compound & symmetry & system & method & remark & result \\
\hline
anatase (titanium dioxide) & - & K at an interstitial site & DD-RSH-CAM & - & (0/+1) CTL above the VBM 4.11 eV; (0/+1) CTL below the CBM 0.54 eV \\
SrCaMgSbAs & Cmc21, #36 & La dopant on a Ca site & hybrid DFT (HSE06) & - & (0/+1) CTL above the VBM 1.54 eV; (0/+1) CTL below the CBM 0.02 eV \\
cubic yttrium oxide & Ia-3, #206 & N–vacancy complex (N_O–V_Y) & DFT (r2SCAN) & N_O–v_Y(-4) may not be converged & (-4/-3) CTL above the VBM 3.28 eV \\
BiRuSe & P21/c, #14 & As dopant on a Se site & r2SCAN with HSE06 band edges & - & (-1/0) CTL above the VBM 0.01 eV; (-1/0) CTL below the CBM 0.94 eV \\
Mg2ZnTe3 & Cc, #9 & Te-on-Zn antisite & r2SCAN+rVV10 with HSE06 band edges & - & (-2/-1) CTL above the VBM 1.80 eV; (-2/-1) CTL below the CBM 1.13 eV \\
alpha-quartz SiO2 & P3221 & C on Si's site next to interstitial F & hybrid DFT (HSE06) & some electrons of C_Si–F_i(-3) may be the host's own; C_Si–F_i(-3) may not be converged; C_Si–F_i can rearrange into a lower defect & (-3/-2) CTL above the VBM 7.53 eV; (-3/-2) CTL below the CBM 0.26 eV \\
BaLa2In2O7 & P42/mnm, #136 & In vacancy & r2SCAN with HSE06 band edges & - & (-2/0) CTL above the VBM 1.08 eV; (-2/0) CTL below the CBM 3.00 eV; (-3/-2) CTL above the VBM 1.22 eV; (-3/-2) CTL below the CBM 2.86 eV \\
M-type lutetium tantalate & C2/c, #15 & O vacancy, at (0.25, 0.47, 0.22), Wyckoff 8f & r2SCAN with HSE06 band edges & - & (-2/-1) CTL above the VBM 5.59 eV; (-2/-1) CTL below the CBM 0.13 eV \\
β-HfMo2O8 & C2/c & Mo on Hf's site & hybrid DFT (HSE06) & - & (+1/+2) CTL above the VBM 2.12 eV; (+1/+2) CTL below the CBM 2.26 eV; (0/+1) CTL above the VBM 2.83 eV; (0/+1) CTL below the CBM 1.55 eV \\
beta-silicon nitride & P63/m, #176 & C–vacancy complex (C_Si–V_Si) & hybrid DFT (HSE06) & C_Si–v_Si(-4) may not be converged; some electrons of C_Si–v_Si(-6) may be the host's own; C_Si–v_Si(-6) may not be converged; C_Si–v_Si can rearrange into a lower defect & (-6/-4) CTL above the VBM 5.33 eV; (-6/-4) CTL below the CBM 0.45 eV \\
orthorhombic scandium molybdate & - & H at an interstitial site & hybrid DFT (HSE06) & - & (0/+1) CTL above the VBM 4.10 eV; (0/+1) CTL below the CBM 1.04 eV \\
corundum (alumina) & - & Ga–N complex (Ga_Al–N_O) & DFT (r2SCAN) & Ga_Al–N_O(+4) may not be converged & (+3/+4) CTL above the VBM -0.62 eV \\
Mg2ZnS3 & Cc & interstitial Mg & r2SCAN with HSE06 band edges & further charges may be stable & (0/+2) CTL above the VBM 2.92 eV; (0/+2) CTL below the CBM 1.18 eV \\
BiInO3 (bismuth indate) & Pna21, #33 & In self-interstitial & hybrid DFT (HSE06) & - & (+1/+3) CTL above the VBM 2.62 eV; (+1/+3) CTL below the CBM 1.56 eV \\
CaB4S7 & Pmn21 & Si on B's site, site 4b at 0.12 0.67 0.37 & r2SCAN with HSE06 band edges & - & (-1/+1) CTL above the VBM 2.72 eV; (-1/+1) CTL below the CBM 1.05 eV \\
CsPrS2 & R-3m, #166 & S vacancy & DD-RSH-CAM & further charges may be stable; 4f levels left out & (+1/+2) CTL above the VBM 2.76 eV; (+1/+2) CTL below the CBM 0.95 eV \\